Computed values

We ran B3LYP on calcium replacing magnesium in zinc-blende magnesium selenide (1 out of 27) and found that its calculated max. energy gap near E$_F$ is 4.102 eV and its calculated energy gap between occupied and unoccupied states is 4.102 eV. As measured, undoped MgSe (zinc blende, F-43m) has a band gap of 4.05 eV (300 K).
When a sheet of ZrSn$_3$S$_7$Se [Pm] (1-layer) is calculated with r2SCAN+D3(BJ), the calculated direct band gap is 1.190 eV.